compound	symmetry	functional	average unscreened plasma frequency [eV]
HfMoSi	P-62m	r2SCAN, from the Fermi surface	2.58
monoclinic C5V6	C2/m	r2SCAN, from the Fermi surface	3.18